Simulation summary

RPBE on r2SCAN geometries predicts that V on Ti's site in amorphous Ti42Si8N50 (mean over sites) (remark: not checked against measurements; a learned potential made the glass; other atoms move most in some hops; sites were chosen for an easy hop of the host's atom) has a hopping barrier to a neighbouring vacant Ti site of 1.09 eV and a Q − Q_self for the vacancy hop, with Ti as the self-diffusing atom (barrier difference less binding) of 0.09 eV.
PBEsol on r2SCAN geometries predicts that Y on Ti's site in amorphous Ti35Al15N50 (mean over sites) (remark: not checked against measurements; a learned potential made the glass; other atoms move most in some hops; some hops end in hardly any well; only 2 sites gave a value; sites were chosen for an easy hop of the host's atom) has a hopping barrier to a neighbouring vacant Ti site of 0.38 eV.